Zr3Nb2Sn3 (P63/mcm), Cd substituting for Sn, 1 in 12 / r2SCAN meta-GGA / density of states N(E) averaged over approximately EF ± 0.4 eV 0.615 states/eV per atom
Y₂NiAl₄Si₂ (I4/mmm, No. 139), neutral nickel antisite on the silicon site, 36-atom simulation cell / r2SCAN+rVV10 / density of states N(E) averaged over approximately EF ± 0.4 eV 0.326 states/eV per atom
Sc₂Ta₃C₄ (C2/m, No. 12), neutral missing tantalum atom (5-fold site), 27-atom simulation cell / r2SCAN meta-GGA / density of states N(E) averaged over approximately EF ± 0.4 eV 0.294 states/eV per atom
alpha-NbPt₃ / r2SCAN meta-GGA / density of states N(E) averaged over approximately EF ± 0.4 eV 0.555 states/eV per atom
Sc₂Ir₅B₂Si (P4/mbm, No. 127), neutral missing boron atom, 40-atom simulation cell / r2SCAN+SOC / density of states N(E) averaged over approximately EF ± 0.4 eV 0.240 states/eV per atom
La₄AgZn₃ (P4/mmm, No. 123) / EV93 / density of states N(E) averaged over approximately EF ± 0.4 eV 1.000 states/eV per atom
Ca₃RhZn₃ (P1̄, No. 2) / SG4 / density of states N(E) averaged over approximately EF ± 0.4 eV 0.598 states/eV per atom
YHg₃ (P6₃/mmc, No. 194), silver replacing mercury, 1-in-18 replacement / r2SCAN+SOC / density of states N(E) averaged over approximately EF ± 0.4 eV 0.495 states/eV per atom
Zr₆Ti₁₂O (R3̄m, No. 166), neutral missing titanium atom (13-fold site), 38-atom simulation cell / HSE06 hybrid DFT / density of states N(E) averaged over approximately EF ± 0.4 eV 0.684 states/eV per atom
Ti₅NbC₃N₃ (P3m1, No. 156), neutral missing titanium atom (site 4 of 5), 48-atom simulation cell / GGA-PBEsol / density of states N(E) averaged over approximately EF ± 0.4 eV 0.307 states/eV per atom
Zr₂Pd₃Te₁₀ (P1̄, No. 2), neutral missing palladium atom (site 1 of 2), 30-atom simulation cell / HSE06 hybrid DFT / density of states N(E) averaged over approximately EF ± 0.4 eV 0.337 states/eV per atom
Ta2CN (Cmc21), B substituting for N, 1 in 8 / HSE06 hybrid DFT / density of states N(E) averaged over approximately EF ± 0.4 eV 0.477 states/eV per atom
Nb₅Te (Cmmm, No. 65) / SCAN / density of states N(E) averaged over approximately EF ± 0.4 eV 0.715 states/eV per atom
Fe2CoPt2Ni3 (P4mm), neutral Fe vacancy (next to 8 Ni and 4 Pt), 32-atom cell / GGA-PBEsol / density of states N(E) averaged over approximately EF ± 0.4 eV 0.939 states/eV per atom / spin polarization around the Fermi energy -45.03 % / net spin magnetic moment per cell 37.17 μB / largest local spin magnetic moment μ_spin 2.936 μB
Y₂Co₂Ga (P4/mbm, No. 127), neutral cobalt antisite on the gallium site, 30-atom simulation cell / HSE06 hybrid DFT (remark: doubtful: the cells may be in different spin or electronic states, so their differences needn't come from the stated change) / density of states N(E) averaged over approximately EF ± 0.4 eV 0.482 states/eV per atom / spin polarization around the Fermi energy -13.15 % / net spin magnetic moment per cell 16.35 μB / largest local spin magnetic moment μ_spin 2.255 μB
PtPdAl (Pnma, No. 62), mercury replacing aluminum, 1-in-8 replacement / AM05 / density of states N(E) averaged over approximately EF ± 0.4 eV 0.358 states/eV per atom